DFT results

At the PBEsol + Landauer transport level, O at the Σ17 (410)[001] symmetric tilt grain boundary in fcc Cu (interstitial, 1.26 solute atoms per nm²) (remark: the same calculation in r2SCAN missed its lab check on pure metals' clean boundaries; may not be converged) shows a RA_doped − RA_clean of 0.136 fΩ m², a Sharvin-corrected specific resistance of 0.264 fΩ m², a mean probability of electron backscattering at the interface of 23.1 % and a Landauer conductance divided by cross-sectional area of 0.8751 ×10¹⁵ S/m².